Calculated properties

Within HISS, an O vacancy near the interface of SiO2 on polar 4H-SiC surfaces (2.5 Å into amorphous SiO2 from interface 2 (C face, (000-1), of 4H-SiC), site bonded to 2 Si) (remark: one site in one model; a metastable level in HSE06; the same calculation in HSE06 missed its lab check) is found to have a Fermi level above the 4H-SiC VBM at which charge states +2 and +1 have equal formation energy of 1.23 eV and a Fermi level above the 4H-SiC VBM at which charge states +1 and 0 have equal formation energy of 0.24 eV.